Simulation summary

Q: What does PBEsol give for Pb substituting for In in NaInSe2 (R-3m) (1 in 7)?
A: The energy of substitution is 0.98 eV.

Q: What does r2SCAN give for substitutional Se on the O site (Se_O) in quadruple perovskite V4Mn3CaO12 (1 in every 24 substituted)?
A: The energy of substitution is 5.66 eV.

Task: estimate the PBEsol result for substitutional N on the C site (N_C) in hexagonal ordered Nb2CSi0.5Ge0.5 (P-6m2) (1 in every 8 substituted).
Answer: energy of substitution -0.93 eV

Task: estimate the SOGGA11 result for substitutional Ru on the In site (Ru_In) in chalcopyrite InCuS2 (1 in every 8 substituted) (remark: doubtful: it includes the strain energy of another functional's geometry).
Answer: energy of substitution 1.98 eV

Q: What does PBEsol give for substitutional Te on the P site (Te_P) (4-fold site) in tetragonal Pd4Sr2P3 (I-4m2) (1 in every 15 substituted)?
A: The energy of substitution is 0.68 eV.

Q: What does vdW-DF3-opt1 give for substitutional Cu on the Si site (Cu_Si) in hexagonal Sc5Si3 (P63/mcm) (1 in every 12 substituted) (remark: doubtful: it includes the strain energy of another functional's geometry)?
A: The energy of substitution is 2.01 eV.

Q: What does r2SCAN give for substitutional Ni on the Al site (Ni_Al) in AlAs (1 in every 16 substituted)?
A: The energy of substitution is 2.41 eV.

Q: What does PET-OMat-S (machine-learned potential) give for substitutional Mg on the Ti site (Mg_Ti) in NiAs-type TiSe (1 in every 18 substituted)?
A: The energy of substitution is 0.61 eV.

Q: What does OFR2 give for substitutional Cs on the Ba site (Cs_Ba) in monoclinic BiBaK2H (P2/m) (1 in every 6 substituted) (remark: doubtful: it includes the strain energy of another functional's geometry)?
A: The energy of substitution is 1.15 eV.

Q: What does PBEsol give for Sn substituting for As in Cs2Al2As2O9 (P-1) (1 in 8) (remark: doubtful: two programs disagree under PBEsol)?
A: The energy of substitution is 2.70 eV.

Task: estimate the HSE06 result for substitutional C on the N site (C_N) (next to 3 Cr and 3 Nb) in trigonal MoNbCr2N4 (P3m1) (1 in every 16 substituted) (remark: doubtful: it includes the strain energy of another functional's geometry).
Answer: energy of substitution 0.99 eV

Task: estimate the r2SCAN result for substitutional Fe on the Co site (Fe_Co) in tetragonal Al5Cu2CoRu2 (P4mm) (1 in every 4 substituted) (remark: doubtful).
Answer: energy of substitution 0.71 eV

Task: estimate the HSE06 result for substitutional vanadium on the Ir site in B2 AlIr (1 in every 16 substituted).
Answer: energy of substitution 0.60 eV

Q: What does WC give for substitutional Pt on the Ag site (Pt_Ag) in monoclinic ZnAg4 (C2/m) (1 in every 24 substituted) (remark: doubtful: it includes the strain energy of another functional's geometry)?
A: The energy of substitution is -0.37 eV.

Task: estimate the MACE-MPA-0 (machine-learned potential) result for substitutional Te on the Se site (Te_Se) in orthorhombic Ga2SSe2 (Imm2) (1 in every 18 substituted).
Answer: energy of substitution 0.60 eV

Task: estimate the PBEsol result for Co substituting for Cu in Ni2CuIn2 (P-3m1) (1 in 6).
Answer: energy of substitution 0.60 eV

Q: What does PBEsol give for substitutional Cd on the Sb site (Cd_Sb) (4-fold site) in tetragonal ordered SrPd2P0.5Sb1.5 (P-4m2) (1 in every 12 substituted)?
A: The energy of substitution is 0.83 eV.

Q: What does r2SCAN give for Ir substituting for Pt in PtPd3P (C2/m) (1 in 6)?
A: The energy of substitution is 0.67 eV.

Q: What does vdW-DF2 give for Ti substituting for Hf in HfZr4Zn5 (P4/mmm) (1 in 4) (remark: doubtful: it includes the strain energy of another functional's geometry)?
A: The energy of substitution is 0.06 eV.

Task: estimate the WC result for substitutional Cu on the Pd site (Cu_Pd) in rhombohedral In4Ag2PdBa (R-3m) (1 in every 4 substituted) (remark: doubtful: it includes the strain energy of another functional's geometry).
Answer: energy of substitution 1.33 eV

Q: What does r2SCAN+D3(BJ) give for substitutional Si on the Al site (Si_Al) in orthorhombic AlYGeO5 (Pbam) (1 in every 4 substituted)?
A: The energy of substitution is 3.49 eV.

Task: estimate the r2SCAN result for substitutional Ca on the K site (Ca_K) in rhombohedral AlAg2KF6 (R-3) (1 in every 4 substituted).
Answer: energy of substitution -1.79 eV

Task: estimate the mBEEF result for substitutional S on the N site (S_N) (next to 3 Ca, 2 Hf and 1 Zr) in monoclinic Zr2HfCa3N6 (C2/m) (1 in every 18 substituted) (remark: doubtful: it includes the strain energy of another functional's geometry).
Answer: energy of substitution 0.55 eV

Task: estimate the LDA result for substitutional Mg on the Ti site (Mg_Ti) in C15 Co2Ti (Fd-3m) (1 in every 8 substituted) (remark: doubtful: it includes the strain energy of another functional's geometry).
Answer: energy of substitution 1.04 eV

Task: estimate the PBEsol result for substitutional Te on the As site (Te_As) in monoclinic Cr3Sr2As2O2 (C2) (1 in every 8 substituted).
Answer: energy of substitution 0.51 eV

Q: What does r2SCAN give for Sb substituting for Sn in SrIrZnSn (R3m) (1 in 8) (remark: doubtful)?
A: The energy of substitution is -0.34 eV.

Q: What does r2SCAN give for substitutional Sb on the Se site (Sb_Se) in rhombohedral Ag3NO3Se (R3c) (1 in every 4 substituted) (remark: doubtful)?
A: The energy of substitution is -0.77 eV.

Q: What does SevenNet-0 (machine-learned potential) give for substitutional Ca on the Ba site (Ca_Ba) in rhombohedral TiBaO3 (R3m) (1 in every 9 substituted)?
A: The energy of substitution is 0.23 eV.

Task: estimate the r2SCAN result for Mg substituting for Ir in NbIr3 (Pm-3m) (1 in 24).
Answer: energy of substitution 1.18 eV

Task: estimate the r2SCAN result for substitutional In on the Ti site (In_Ti) (site 3 of 3) in monoclinic Ti3PbO7 (P21/m) (1 in every 12 substituted).
Answer: energy of substitution 6.53 eV

Task: estimate the r2SCAN result for V substituting for Ti (11-fold site) in Ti2Si3 (Fmmm) (1 in 12).
Answer: energy of substitution 1.20 eV

Q: What does r2SCAN+D3(BJ)-ATM give for Ir substituting for Ge (site 2 of 2) in 4H-Ge (P63/mmc) (1 in 32) (remark: doubtful: it includes the strain energy of another functional's geometry)?
A: The energy of substitution is 0.92 eV.